Computed values

compound, symmetry, case, method, remark, result
single Sn adatom on α-cristobalite SiO2(101) with 2.4 OSiMe3 and 2.4 OH per nm², -, unreacted with the surface, HSE06+D3(BJ)//r²SCAN+rVV10, the same calculation in r2SCAN+rVV10 missed its lab check; an atom lies within the surface, E_bind vs. free atom (> 0 if bound) 0.80 eV
monoclinic HfO2, P21/c, "interstitial P, charge +3", r2SCAN, -, d_NN(P–O) 1.58 Å; P–O stretching force constant for the nearest O atom 25.8 eV/Å²; distance from P to each of its 2nd to 3rd closest O neighbors 1.60 Å; radial force constant k_r between P and each of the 2nd to 3rd closest neighbouring O atoms 21.3 eV/Å²; d_NN(P–Hf) 2.45 Å; P–Hf stretching force constant for the nearest Hf atom 17.0 eV/Å²